Simulation summary

C₃NbTa₂ [C2/m], (1 0 0) slab, thickness t = 6.7 Å by PW91 -> work function 3.25 eV